Task: estimate the r2SCAN+rVV10 result for ThAg2Ba2Se5 [C2/m].
Answer: Ag phonon band center 84 1/cm, Ba phonon band center 80 1/cm, Th phonon band center 95 1/cm and Se phonon band center 132 1/cm

Q: What does r2SCAN give for half-Heusler IrNbGe [F-43m]?
A: The phonon frequency ω of the mode with the highest Raman intensity is 219 1/cm, the Raman peak area percent (strongest line) is 60, the absolute Raman scattering efficiency of the strongest line is 6900 ×10⁻⁹ per cm per sr, the Raman efficiency summed over all modes is 11000 ×10⁻⁹ per cm per sr and the Tr(ε∞)/3 is 18.93.